First-principles data

harmonic transition-state theory on optB88-vdW//rev-vdW-DF2 predicts that the reaction Co(tmeda)Cl2* → CoCl2* + tmeda* on Co/Si-terminated CoSi2(110) (tmeda: tetramethylethylenediamine) (remark: the same calculation in rev-vdW-DF2 missed its lab check on barriers; the path may rise further; only an estimate, as no saddle converged) has a 200 °C forward rate constant, log10(k/s⁻¹) of 6.5, a 300 °C forward rate constant, log10(k/s⁻¹) of 7.8, a 400 °C forward rate constant, log10(k/s⁻¹) of 8.7, a log10 of the reverse rate coefficient in s⁻¹ per surface site at 300 °C, for unit coverages of the reacting species of 4.4 and a log10 of the reactive sticking coefficient at 300 °C of 0.0. r2SCAN+rVV10 predicts that a bilayer of BiTeI (Te-Bi-I from the bottom) in AbC AbC stacking (site order: bottom to top, uppercase = anion) (remark: not checked against measurements) has a valence band edge E$_{v}$ relative to the upper vacuum level (at fractional position 0.24 along the line from Γ to K) of -6.144 eV, a fraction of the VBM state localized on layer 1 from the bottom of 7 %, a fraction of the VBM state localized on layer 2 from the bottom of 93 %, a conduction band minimum at Γ relative to the top vacuum level of -4.703 eV, a share of the CBM partial charge density in layer 1 from the bottom of 90 % and a share of the CBM partial charge density in layer 2 from the bottom of 10 %. r2SCAN molecular dynamics gives the recoil ejection of GeH from the surface of Ge(100)-(2×1), with one SH and one H on each dimer, and every SH on the same side of the row (kick along the outward normal to the group GeH as a whole, which has 3 Ge-Ge bonds to the surface and whose Ge lies 2.34 Å below the highest atom, 1.28 nm² cell at 0 K, one trajectory after a recoil of 7.901 eV) a mag. moment on the GeH (atomic spheres, 13.06 fs) of 0.00 Bohr magnetons, a mag. moment on the GeH (atomic spheres, 23.64 fs) of 0.00 Bohr magnetons, a mag. moment on the GeH (atomic spheres, 39.04 fs) of 0.29 Bohr magnetons, a mag. moment on the GeH (atomic spheres, 56.64 fs) of 0.25 Bohr magnetons, a mag. moment on the GeH (atomic spheres, 77.33 fs) of 0.11 Bohr magnetons and a mag. moment on the GeH (atomic spheres, 99.96 fs) of 0.20 Bohr magnetons. ωB97M-V/SMD//B3LYP-D4 predicts that the first transition state in the aqueous cleavage of the Si-O bond of SiH2(SiH3)-OH (a cluster model of silicon) by F⁻ (3 further explicit waters, etchant at 1 mol/L, associative path; at this point: Si-F forms) has a Si–O(leaving group) Wiberg bond index of 0.70, a charge of the central Si in Knizia's intrinsic atomic orbital scheme of 0.89 e, a leaving-oxygen IAO charge of -0.89 e and a Si-F WBO (bond being formed) of 0.16. ωB97M-V/SMD//B3LYP-D4 gives the aqueous cleavage of the Si-N bond of SiF3-NHSi(OH)3 (a cluster model of silicon nitride) by water (helped by H3PO4) (3 further explicit waters, etchant at 1 mol/L, associative path) (remark: this method missed its lab check) a relative Gibbs energy of the post-reaction complex (25 °C, separated reactants as zero) of -39.7 kJ/mol. DFT (r2SCAN) gives Ca/Sn co-substituted wurtzite GaN with cation-site fractions of 4.17% Ca and 4.17% Sn (fully relaxed, one Ga$_{44}$Ca$_{2}$Sn$_{2}$N$_{48}$ SQS, lowest unconstrained polarization switching pathway found for 48 f.u.) (remark: not checked against measurements) a switching barrier E$_{b}$ of 102.7 meV per formula unit. rev-vdW-DF2 gives the band of the Si-O stretch of OH bonded to Si (mixed with the bend of OH bonded to Si; motion of the slab's own bonds; 6 modes per cell) at the reacting site before the step O-H* + HfCp(NMe2)3 → O-Hf(C5H5)(NMe2)2* + HNMe2 on α-cristobalite SiO2(101) with 4.9 single silanols per nm² (1.6 nm² cell) a mean internuclear distance r of the bonds taking part in the stretch of 1.645 angstrom. r2SCAN on HSE06 geometries gives B on C's site next to interstitial F in 4H-SiC (space group P63mc) (4H polytype, charge -1, spin 1/2, on the quasi-cubic site of C, about Cs symmetry, nucleus: Si with 3 C at 1.88 to 1.90 Å and 1 B at 1.91 Å, 1.91 Å from the atom with the most spin) (remark: this charge is never the stable one; the isotropic part lacks core polarization) an A$_{iso}$(²⁹Si) of -24.4 MHz and an anisotropic ²⁹Si hyperfine constant b (A∥ = a + 2b) of -9.86 MHz. RPBE//r2SCAN+rVV10 predicts that the ligand transfer F* + SOCl2 → Cl* + SOFCl, which hands Cl to a top Ga atom (originally bonded to 5 F) on fivefold site on the (01$\bar{1}$2) surface of GaF$_{3}$ (2.01 nm² surface cell) (remark: r2SCAN+rVV10 missed its lab check on barriers; the barrier may be largely the molecule's release from another site) has an activation barrier relative to the adsorbed state of 0.89 eV, a ΔE$_{TS}$ (relative to the separated reactants) of 0.75 eV and a backward barrier from the adsorbed product state of 0.01 eV. DFT (PBEsol) gives the band of the antisymmetric C-H stretch of CH2 bonded to C and Ru (one mode per cell) at the reacting site after the step Pt(MeCp)Me3 → C9H15Pt* + H* (Pt(MeCp)Me3 dissociates at a C-H bond of the ring's methyl) on bare ruthenium (0001) substrate (cell area 1.0 nm²) (remark: not checked against measurements; the product may have lower forms) a surface-normal component of the infrared intensity per cell of 0.0 km/mol. r2SCAN ΔSCF on r2SCAN+rVV10 geometries predicts that a C atom (bonded to O and 2 C; one of 2 alike) of intact adsorbed acetylacetone (enol) on surface-hydroxylated anatase TiO$_{2}$(001) (4.7 OH_t/nm²) (at a coverage of 0.78/nm²) (remark: not checked against measurements; the real surface's full reconstruction is left out) has an initial-state part of the C 1s shift (relative to C bonded to O and 2 C in gaseous Hacac, C-O 1.25 Å, C-C 1.43 to 1.50 Å) of 1.46 eV. LAK on r2SCAN geometries predicts that a Zn atom (bonded to 4 O at 1.90 to 2.03 Å) (the lower in coupling of 2 such) in amorphous In-Zn oxide (In:Zn = 1:1) (defect-free, quenched sample 5) (remark: such values missed their lab check; a learned potential made the glass) has a ⁶⁷Zn NQCC (C_Q) of 18.7 MHz. hybrid DFT (HSE06) gives zirconium at a substitutional site (ZrC) in carbon (C) (space group Fd$\bar{3}$m) (ground-state structure at each charge state q) a donor level (+/0) above E$_{v}$ of 0.47 eV, a ∂(ε(+1/0) − E$_{VBM}$)/∂P of 1 meV/GPa and a pressure coefficient of the depth of the (+1/0) charge transition level below the conduction band edge of 4 meV/GPa. r2SCAN+rVV10//rev-vdW-DF2 predicts that the dissociation of adsorbed CoH(PF$_{3}$)$_{4}$ into adsorbed Co(PF$_{3}$)$_{4}$ and H on CH$_{3}$-precovered Co/Si-terminated CoSi(100) (5.1 CH$_{3}$/nm²) (surface cell area 1.56 nm²) (remark: the same calculation in rev-vdW-DF2 missed its lab check on clean surfaces' barriers; the barrier may be too high, as the path starts above the reactants' lowest state; the slab's lower magnetic state isn't used; the clean surface's value is doubtful) has an E$_{TS}$(covered) − E$_{TS}$(clean), both relative to the gas phase of 1.00 eV. PBEsol on r2SCAN geometries gives an extra W atom in hydrogenated amorphous silicon carbonitride (SiCN:H) with 39% H (mean over cells' lowest sites) (remark: not checked against measurements; the glass is a bond-switching model; this method may prefer other sites; inside a band) a triple donor level (3+/2+) above E$_{v}$ of -0.86 eV. DFT (r2SCAN) gives carbon at the aluminum position (CAl) in wurtzite aluminum nitride (charge +2, Cs symmetry, atom: the defect's C, with 3 N as neighbours) a single-atom spring constant k$_{max}$ along the stiffest direction with all other atoms clamped of 40.0 eV/Å², an on-site force constant along the intermediate principal axis (all other atoms fixed) of 39.6 eV/Å² and an on-site force constant along the softest direction (all other atoms fixed) of 24.1 eV/Å².